Simulation summary

[PBEsol] AuCsO (Cmcm): average high-frequency dielectric constant = 4.016, directionally averaged long-wavelength refractive index = 2.004
[PBEsol] zinc-blende cadmium(II) sulfide (F-43m) (remark: doubtful): average high-frequency dielectric constant = 6.446, directionally averaged long-wavelength refractive index = 2.539 [experimental value: electronic permittivity = 5.27 (zincblende), refractive index = 2.5 (hawleyite, at 589 nm)]
[PBE] silver tantalate (P4/mbm), in the unit cell of NaTaO3: average high-frequency dielectric constant = 6.886, directionally averaged long-wavelength refractive index = 2.624
[PBEsol] Cd2S2SeZn (Imm2), uniaxial strain ε = -3.6% along [010] (remark: doubtful): average high-frequency dielectric constant = 6.816, directionally averaged long-wavelength refractive index = 2.611
[PBE] corundum-type indium sesquioxide (R-3c), ε_biax = +3.6% in the (0001) plane (remark: doubtful): average high-frequency dielectric constant = 6.389, directionally averaged long-wavelength refractive index = 2.528 [experimental value: unstrained In2O3 (Ia-3): electronic permittivity = 4.08 (single crystal); unstrained In2O3 (cubic, Tl2O3 type, Ia-3): refractive index = 2.08 (at 589.3 nm)]
[PBE] B1 rubidium hydride: average high-frequency dielectric constant = 2.795, directionally averaged long-wavelength refractive index = 1.672, birefringence (ne − no) = 0.000
[r2SCAN+D3(BJ)-ATM] HfIn2MgO6 (P-3m1): average high-frequency dielectric constant = 4.350, directionally averaged long-wavelength refractive index = 2.086
[PBE+D4] AgI (F-43m), -3% biaxial strain in the (001) plane (remark: doubtful): average high-frequency dielectric constant = 5.151, directionally averaged long-wavelength refractive index = 2.269 [experimental value: unstrained AgI (sphalerite, F-43m): refractive index = 2.22 (at 589 nm); unstrained AgI (zincblende, F-43m): electronic permittivity = 4.9]
[LDA] PbHgSeTe (P63mc) (remark: doubtful): average high-frequency dielectric constant = 13.05, directionally averaged long-wavelength refractive index = 3.613
[PBEsol] Al4AsSb3 (I-42m), +1.2% biaxial strain in the (001) plane (remark: doubtful): average high-frequency dielectric constant = 11.70, directionally averaged long-wavelength refractive index = 3.421
[PBEsol] SnSi3O8 (Immm): average high-frequency dielectric constant = 3.732, directionally averaged long-wavelength refractive index = 1.932
[PBE] ordered Hg0.25Zn0.75S (P3m1) (remark: doubtful): average high-frequency dielectric constant = 6.873, directionally averaged long-wavelength refractive index = 2.622